Simulation summary

[PET-OMAD-S (machine-learned potential)] La3RuSi (space group Pm-3m, No. 221): formation energy = -0.14 eV/atom